Calculations on NbHfTi2C4 [P4mm] (fixed Ti2TaNbC4 cell) with HSE06 yield a DOS within ~0.2 eV of E_F of 0.167 states/eV per atom.